compound & system & method & remark & result \\
\hline
Si(110), with one H on each top Si atom, after adsorbing 6.4 H per nm² & 1.25 nm² cell & r2SCAN+rVV10 & a rebuilt layer, which a real surface needn't reach & ⟨q$_{Bader}$⟩ before modification, surface Si sites taking up 1 added H 0.26 e; Q$_{Bader}$ (mean, after modification) of surface Si bonded to 1 added H 0.95 e; d$_{bb}$(Si–Si), mean over intact back bonds, before modification, surface Si bonded to 1 added H 2.351 Å; average length of the unbroken Si–Si back bonds after surface modification, for surface Si atoms with 1 added H attached 2.347 Å \\
gaseous RuMe(CO) & name: carbonyl(methyl)ruthenium & ωB97X-D3(BJ) & - & energy of zero-point vibrations 1.180 eV; lowest harmonic vibrational frequency 107 1/cm; max. harmonic vib. freq. 3107 1/cm \\
isolated neutral Zn–Ta diatomic system & lowest state found, E(AB) − E(A) − E(B) & scalar-relativistic ωB97M-V & not checked against measurements & interaction potential at an internuclear distance of 0.8 Å 430.7 eV; interaction potential at an internuclear distance of 0.9 Å 257.5 eV \\
gas-phase dissociative electron attachment e⁻ + Me2SO → CH3S(O)CH2 + H⁻ & parent molecule: dimethyl sulfoxide & r2SCAN-D4//ωB97X-D3(BJ) & not checked against measurements & thermochemical onset at 0 K 3.40 eV \\